DFT results

Within r²SCAN+rVV10, La-doped wurtzite AlN with La on 33.3% of cation sites ((0001) film at +2% biaxial strain, one quasi-random Al32La16N48 cell) (remark: this method missed its lab check) is found to have an ε∞,⊥ of 6.01 and an electronic dielectric constant along [0001] of 5.95.

Within scalar-relativistic r²SCAN, a free pair of neutral helium and tellurium atoms (lowest electronic state found, the interaction energy over the bare nuclei's repulsion) (remark: not checked against measurements) is found to have a screening function at r = 0.8 Å of 0.0309, a screening function at r = 0.9 Å of 0.0217, a screening function at r = 1 Å of 0.0151, a screening function at r = 1.1 Å of 0.0105, a screening function at r = 1.2 Å of 0.00741 and a screening function at r = 1.3 Å of 0.00534.